r2SCAN predicts that La2Pd3AgZn4 (P-4m2) has an interband ε2 (3 eV) of 8.0 and an interband ε2 (5 eV) of 4.3.
r2SCAN gives Sc4RhPd5 (C2/m) an interband ε2 (3 eV) of 11 and an interband ε2 (5 eV) of 12.
r2SCAN predicts that Mg3AgZn (Cmcm) has an interband ε2 (0.5 eV) of 54, an interband ε2 (0.75 eV) of 35, an interband ε2 (1 eV) of 49, an interband ε2 (1.25 eV) of 39, an interband ε2 (1.5 eV) of 43 and an interband ε2 (2 eV) of 14.
r2SCAN predicts that MgMoB4 (Immm) has an interband ε2 (3 eV) of 8.3 and an interband ε2 (5 eV) of 11.